Calculations on Hf<sub>4</sub>Sb<sub>2</sub>AsP in P-3m1, #164 with SevenNet-0 (machine-learned potential) yield a bulk modulus of 107 GPa.
With MACE-MPA-0 (machine-learned potential), we obtain for GaPbIO6 in P312 a bulk modulus of 82 GPa.
Calculations on IrSF in P3m1, #156 with r²SCAN+D3(BJ) yield a bulk modulus of 64 GPa.
Calculations on WPtGe in Pnma with PET-OMat-S (machine-learned potential) yield a bulk modulus of 218 GPa.
Calculations on W4AuGeC2 in P-6m2 with DFT-PBEsol yield a bulk modulus of 258 GPa.
With DFT-r2SCAN, we obtain for SrPtBr6 in R-3 a bulk modulus of 24 GPa.
Calculations on V<sub>2</sub>NbC<sub>2</sub> in R-3m, #166 with PET-OMAD-S (machine-learned potential) yield a bulk modulus of 230 GPa.
With Stillinger-Weber (force field), we obtain for Zn<sub>3</sub>Hg<sub>3</sub>CdTe<sub>7</sub> in R3m, #160 a bulk modulus of 48 GPa.
With HISS, we obtain for Sr₂AsBr in R3̄m, no. 166 (constrained to the Sr₂AsCl lattice) a bulk modulus of 38 GPa.
Calculations on In<sub>2</sub>Zr<sub>5</sub>Ge in I4/mmm, #139 with PET-OMat-S (machine-learned potential) yield a bulk modulus of 97 GPa.
With DFT-PBEsol, we obtain for ZnMgSeTe in R3m, #160 a bulk modulus of 46 GPa.
Calculations on Co2NbGe2 in P4/mbm with SevenNet-l3i5 (machine-learned potential) yield a bulk modulus of 186 GPa.
With DFT-PBEsol, we obtain for CrAs2 in P63/mmc a bulk modulus of 111 GPa.
Calculations on Mo<sub>4</sub>RuNb<sub>3</sub> in P4/mmm, #123 with DFT-r2SCAN yield a bulk modulus of 238 GPa.
With MACE-MPA-0 (machine-learned potential), we obtain for InGeSb in P63mc a bulk modulus of 28 GPa.
Calculations on Pt4Co4Si3Ge in Pm with PET-OMat-S (machine-learned potential) yield a bulk modulus of 193 GPa.
With SevenNet-l3i5 (machine-learned potential), we obtain for AgPt7 in R-3m a bulk modulus of 220 GPa.
With SevenNet-0+D3(BJ) (machine-learned potential), we obtain for ZrHf<sub>4</sub>S<sub>5</sub>Se<sub>5</sub> in P3m1, #156 a bulk modulus of 42 GPa.
With PET-MAD-S 1.6 (machine-learned potential), we obtain for BaTeH<sub>6</sub> in C2, #5 a bulk modulus of 19 GPa.
With SevenNet-0 (machine-learned potential), we obtain for HfMg<sub>2</sub>AsO<sub>6</sub> in R3, #146 a bulk modulus of 91 GPa.
Calculations on PdNi<sub>2</sub>Pt<sub>4</sub>Fe in Pm, #6 with SevenNet-0 (machine-learned potential) yield a bulk modulus of 229 GPa.
Calculations on Fe<sub>5</sub>B<sub>2</sub>Pb in I4/mcm, #140 with SevenNet-l3i5 (machine-learned potential) yield a bulk modulus of 89 GPa.
With DFT-r2SCAN, we obtain for LuGeSi in Cmcm, #63 (fixed YGeSi cell) a bulk modulus of 62 GPa.
With DFT-PBEsol, we obtain for CoNi<sub>6</sub>Si<sub>7</sub> in P4/mmm, #123 a bulk modulus of 196 GPa.